First-principles data

RbK2NaMg6Sn2O12(110) (C2/m) by r²SCAN+rVV10 (remark: a learned potential puts a cut that couldn't be used 0.76 J/m² lower) => semilocal electron affinity 0.90 eV, semilocal ionisation energy 4.57 eV
PdGaF7(010) (Cmcm) by r²SCAN+rVV10 => semilocal electron affinity 8.83 eV, semilocal ionisation energy 9.86 eV
LaYO2(CN2) (Pbam), (113) face by r²SCAN+rVV10 => semilocal electron affinity 1.72 eV, semilocal ionisation energy 5.27 eV
Ca2Hg5Cd5O10(OH)2Cl2(001) (P21/m) by r²SCAN+rVV10 => semilocal electron affinity 4.79 eV, semilocal ionisation energy 6.59 eV
Cd2TeSe (P-4m2), (112) surface by r²SCAN+rVV10 => semilocal electron affinity 4.65 eV, semilocal ionisation energy 5.63 eV
Hg2SO3F4(100) (P21/c) by r²SCAN+rVV10 => semilocal electron affinity 6.48 eV, semilocal ionisation energy 8.36 eV
Ag2CdSiTeS3 (Cm), (111) surface by r²SCAN+rVV10 (remark: a learned potential puts a cut that couldn't be used 0.06 J/m² lower) => semilocal electron affinity 4.49 eV, semilocal ionisation energy 5.43 eV
Zn2NiRe2TeO14(0001) (P-3) by r²SCAN+rVV10 => semilocal electron affinity 7.73 eV, semilocal ionisation energy 9.28 eV
Ba3CaO4(100) (Amm2) by r2SCAN (remark: from the mean of two faces 0.8 eV apart; the crystal distorts in a learned potential) => semilocal electron affinity 0.32 eV, semilocal ionisation energy 3.10 eV
Cs2Li2SeS(001) (P21/m) by r2SCAN (remark: about 0.4 eV more on a face of like energy) => semilocal electron affinity 0.13 eV, semilocal ionisation energy 3.12 eV
Ba2WO2N2 (P21/c), (010) surface by r2SCAN => semilocal electron affinity 0.06 eV, semilocal ionisation energy 3.37 eV
Pb3Zr2TiO12(010) (P2/c) by r²SCAN+rVV10 (remark: about 0.3 eV more on a face of like energy) => semilocal electron affinity 5.01 eV, semilocal ionisation energy 7.29 eV
Mn2FeNbO6 (R3), (11-20) surface by r²SCAN+U+rVV10 (remark: a learned potential puts a cut that couldn't be used 0.29 J/m² lower) => semilocal electron affinity 4.04 eV, semilocal ionisation energy 5.89 eV
RbTaNb2O8 (Cmmm), (021) surface by r²SCAN+rVV10 (remark: the crystal distorts in a learned potential) => semilocal electron affinity 4.19 eV, semilocal ionisation energy 6.23 eV
Cs2Cu2TiGeO6(10-2) (P21/m) by r²SCAN+rVV10 (remark: about 0.3 eV more on a face of like energy) => semilocal electron affinity 2.00 eV, semilocal ionisation energy 4.37 eV
LiGe6(BF4)N6F6(001) (P21) by r²SCAN+rVV10 (remark: from the mean of two faces 0.4 eV apart) => semilocal electron affinity 5.82 eV, semilocal ionisation energy 9.33 eV